## YSi<sub>3</sub>N<sub>5</sub> (P2<sub>1</sub>2<sub>1</sub>2<sub>1</sub>), Si self-interstitial
r²SCAN with HSE06 band edges results
full width at half maximum of the emission band at room temperature for electron capture at charge +2: 0.63 eV

## As<sub>2</sub>SeS<sub>2</sub> (P2<sub>1</sub>/c), S self-interstitial
r²SCAN+rVV10 with HSE06 band edges results
full width at half maximum of the emission band at room temperature for electron capture at charge +1: 0.29 eV

## KBi2CuS4 (Cmc21), Bi vacancy, site 4a at 0 0.35 0.21
r²SCAN with HSE06 band edges results
remark: further charges may be stable
full width at half maximum of the emission band at room temperature for electron capture at charge -2: 0.35 eV

## barium triselenide (P-42<sub>1</sub>m), substitutional F on the Se site, Wyckoff 4e, x = 0.19, y = 0.69, z = 0.48
r²SCAN+rVV10 with HSE06 band edges results
full width at half maximum of the emission band at room temperature for electron capture at charge 0: 0.32 eV